Computed values

Q: What does GGA-PBEsol give for the (010) face of HfPtSi in #62 (film thickness 3.9 Å)?
A: The specific surface energy is 2.30 J m⁻².

Task: estimate the PW91 result for the (110) face of IrNi₂Cu in #47 (film thickness 8.4 Å).
Answer: specific surface energy 2.25 J m⁻²

Task: estimate the GGA-PBE result for the (11-20) face of Ru₂N in #166 (film thickness 5.5 Å).
Answer: specific surface energy 0.78 J m⁻²

Q: What does r²SCAN give for the (001) face of MoPt2-type VNi₂ (film thickness 7.5 Å) (remark: doubtful: it includes the strain energy of another functional's geometry)?
A: The specific surface energy is 2.98 J m⁻².

Q: What does revPBE+D3(BJ) give for the (110) face of rock-salt SrS (film thickness 16.9 Å)?
A: The specific surface energy is 1.14 J m⁻².

Q: What does GGA-PBEsol give for the (100) surface of MgHg2Zn3O6 in C2 (10.1 Å film)?
A: The specific surface energy is 0.63 J m⁻².

Task: estimate the PBEsol+D3 result for the (110) face of chalcopyrite CuGaS₂ in #122 (film thickness 5.6 Å) (remark: doubtful: it includes the strain energy of another functional's geometry).
Answer: specific surface energy 0.86 J m⁻²

Task: estimate the r²SCAN result for the (0001) face of Cu₃Ga in #194 (film thickness 4.3 Å) (remark: doubtful: it includes the strain energy of another functional's geometry).
Answer: specific surface energy 1.26 J m⁻²

Task: estimate the PET-OMat-S+D3(BJ) (machine-learned potential) result for the (11-20) face of Hf₂P₂S in #164 (film thickness 3.8 Å).
Answer: specific surface energy 0.92 J m⁻²

Q: What does GGA-PBEsol give for the (111) face of Fe in #229 (film thickness 12.7 Å) (remark: doubtful: it includes the strain energy of another functional's geometry)?
A: The specific surface energy is 3.67 J m⁻².
Measurements on Fe (Im-3m) find a mean surface energy of 1.95 J/m² (in ultra high vacuum or helium).

Task: estimate the PET-OMat-S (machine-learned potential) result for the (001) face of GeO₂ in #141 (film thickness 9.1 Å).
Answer: specific surface energy 1.68 J m⁻²

Task: estimate the r²SCAN result for the (100) face of PtPdGe₂ in #31 (film thickness 5.5 Å) (remark: doubtful: it includes the strain energy of another functional's geometry).
Answer: specific surface energy 1.22 J m⁻²